Calculated properties

Cd₃SSeTe in No. 156 by PET-OMat-S (machine-learned potential) (remark: without LO-TO splitting) → highest zone-center phonon 196 cm-1
Cs2SeI4 in I4/mmm, -2.4% biaxial strain in the (001) plane by optB88-vdW (remark: without LO-TO splitting) → highest zone-center phonon 147 cm-1